Calculated properties

Crystal, Symmetry, Case, Theory, Result
NaZn2, Fd-3m, at 2.5 GPa, DFT-PBEsol, a-axis length 7.425 Å; calculated density 4.990 g cm⁻³; mean NN distance 2.776 Å; average distance from the Zn site to its 6 nearest neighbors 2.625 Å
YScAlN3, No. 156, uniaxial strain ∥ [1-100]: +1.2%, DFT (LDA), lowest zone-center optical phonon frequency (negative if imaginary) 147.6 cm⁻¹
HfZrGe2O8, Pmm2, -, PBE+D3(BJ), a-axis length 3.359 Å; unit-cell edge length b 3.524 Å; cell parameter along the c axis 10.84 Å; calculated density 7.030 g cm⁻³; mean NN distance 1.949 Å
GeSi3O8, C2/m, +2.4% biaxial strain in the (001) plane, DFT-PBEsol, hole effective mass m_h* harmonically averaged over directions 1.329 m_e; mean biaxial stress (tension positive) 12.20 GPa
FeMn3Zn4, No. 123, "biaxially strained by +3% in the (001) plane, cell otherwise fixed", DFT-PBEsol, mean NN distance 2.628 Å; shortest Mn nearest-neighbour distance 2.632 Å; maximum first-shell Mn–neighbour separation r_max 2.719 Å
Na2SrPbS4, I-42m, -, DFT-r2SCAN, cell volume per atom 26.0 A^3/atom
TaNbC2, No. 123, -, DFT-PBE, a-axis length 3.168 Å; cell parameter along the c axis 4.473 Å; calculated density 11.02 g cm⁻³; mean NN distance 2.237 Å
BN, No. 42, -, rVV10, electron effective mass 0.48 m_e